Computed values

BaSi2 [P6/mmm], compare: structure / LDA against the same structure / relative energy ΔE_LDA with respect to the trial's reported lower-energy structure: -28 meV per atom
CaB2O4 [Pbcn], compare: structure / LDA against the same structure / relative energy ΔE_LDA with respect to the trial's reported lower-energy structure: 59 meV per atom
Na3PO4 [Pmn21], compare: structure / LDA against the same structure / relative energy ΔE_LDA with respect to the trial's reported lower-energy structure: 11 meV per atom
CsCl-type AgBr [Pm-3m], compare: structure / LDA against the same structure / relative energy ΔE_LDA with respect to the trial's reported lower-energy structure: 196 meV per atom